rev-vdW-DF2 with HSE06 band edges gives Br at the As position in luzonite Ga3AlAs4 (an ordered alloy, with the pure elements as reservoirs) (remark: not checked against measurements) a formation energy (E_F = E_g/2) of 1.25 eV and a ground-state defect charge for E_F − E_V = E_g/2 of 2 e.

rev-vdW-DF2 with HSE06 band edges predicts that Ru at the Al position in tetragonal GaAlSb2 [P-4m2] (an ordered alloy, with the pure elements as reservoirs) (remark: not checked against measurements) has a formation energy (E_F = E_g/2) of 2.24 eV and a ground-state defect charge for E_F − E_V = E_g/2 of 1 e.

r²SCAN+rVV10 with HSE06 band edges gives Pd at the Mo position in 2H-MoTe2 (with the pure elements as reservoirs) (remark: not checked against measurements) a formation energy (E_F = E_g/2) of 1.89 eV and a ground-state defect charge for E_F − E_V = E_g/2 of 0.00 e.

rev-vdW-DF2 with HSE06 band edges predicts that B at the Ge position in triclinic Ge4SeS3 [P-1] (an ordered alloy, on the 2i site with 2 S + 1 Se neighbours at a mean 2.47 Å, with the pure elements as reservoirs) (remark: a lower state may be missing; not checked against measurements) has a formation energy (E_F = E_g/2) of 1.17 eV and a ground-state defect charge for E_F − E_V = E_g/2 of 1 e.